[r2SCAN meta-GGA] Ga₆NiCa in No. 123: volume = 17.6 Å^3/atom
[PET-MAD-S 1.6 (machine-learned potential)] RhLiCs₂F₆ in No. 225: volume = 15.8 Å^3/atom
[r2SCAN meta-GGA] Sr2Ti2Sb2OF2 in I4/mmm: lowest zone-center optical phonon frequency (negative if imaginary) = 77.17 cm^-1
[vdW-DF] V₂La₂B₃ in No. 12, on the lattice of La2V2C3: mean density of states in a window of roughly ±0.2 eV centred on EF = 0.664 states/eV per atom
[MACE-MPA-0 (machine-learned potential)] MgHg₂Te₃ in No. 139: lowest zone-center optical phonon frequency (negative if imaginary) = 20.61 cm^-1
[EAM (force field)] PtAuPd₆ in No. 123 (remark: without LO-TO splitting): ω_max(Γ) = 201 cm^-1
[LDA+U] FeCoAl4O8 in F-43m (remark: not the ground state): mean density of states in a window of roughly ±0.4 eV centred on EF = 0.211 states/eV per atom, electron spin polarization in an energy window around EF = -100 %, largest atomic spin magnetic moment = 3.542 μ_B
[r2SCAN+D3(BJ)] C₄₀H₆₀N₂O₆ in No. 2, at 4 GPa (remark: doubtful: the cell isn't fully relaxed; without LO-TO splitting): ω_max(Γ) = 3275 cm^-1